Calculated properties

With HSE06 ΔSCF on r2SCAN+rVV10 geometries, we obtain for a C atom (bonded to 3 H and C; one of 4 alike) of intact adsorbed SiH2(NEt2)2 on clean Si(100)-p(2×2) surface with asymmetric dimers (surface coverage 0.42 nm⁻²) (remark: not checked against measurements; partly dissociated, with a bond stretched by over 18%; at best metastable, as a reacted form is lower) a core-level C 1s binding-energy shift (relative to C bonded to 3 H and C in gaseous SiH2(NEt2)2) of -0.14 eV.
With HISS, we obtain for an N dangling bond back-bonded to two Si with H added, near the interface of Si3N4 with the polar faces of Al0.25Ga0.75N (depth 4.6 Å in a-Si3N4 from interface 2 with the N face (000-1) of Al0.25Ga0.75N) (remark: one site in one model; a lower structure may be missing; not checked against measurements) a binding energy (positive if bound) relative to a free H atom (charge 0 before and after) of 4.80 eV, a binding energy (positive if bound) relative to a free H atom (Fermi level at mid-gap of Al0.25Ga0.75N) of 4.53 eV and a binding energy (positive if bound) relative to a free H atom (Fermi level at the CBM of Al0.25Ga0.75N) of 2.22 eV.
With TASK, we obtain for B on Si's site with added H near the interface of Si4O5N2 on Si(001) (3.5 Å into the Si from interface 1) (remark: one site in one model; shallow levels aren't counted) a stable charge across the gap of Si of 0.00 e.
With PBEsol, we obtain for a triangular 6-atom Ti island on the (0001) surface of titanium (Ti) (P63/mmc) (enclosed by triangular-microfacet (B) steps, one atom high on bulk lattice sites, without reconstruction, 6×6 slab supercell) a lowering of its energy by relaxation of 1.00 eV, a mean bond length within the island of 2.897 Å and a mean height above the clean terrace of 2.07 Å.